A P dopant on an As site in skutterudite iridium triarsenide (at the allowed chemical potentials that minimize its formation energy) was studied in r²SCAN with HSE06 band edges, where its formation energy in the 0 charge state with the Fermi level at the valence band maximum equals 0.15 eV.
Within r²SCAN with HSE06 band edges, Se on S's site in CdZn4Se4S [Imm2] (in the growth that favours it most) is found to have a formation energy in the 0 charge state with the Fermi level at the valence band maximum of -0.08 eV.
Within r²SCAN with HSE06 band edges, a F dopant on a S site in Cu2CdGeSe2S2 [C2] (at the allowed chemical potentials that minimize its formation energy) is found to have a formation energy in the +1 charge state with the Fermi level at the valence band maximum of 0.57 eV and a formation energy in the -1 charge state with the Fermi level at the valence band maximum of 2.25 eV.
Nd on Ca's site in BaCa2Si3O9 [P-1] (site 2i at 0.27 0.22 0.49, in the growth that favours it most) was studied in r²SCAN with HSE06 band edges, where its defect formation energy at mid-gap equals -0.78 eV.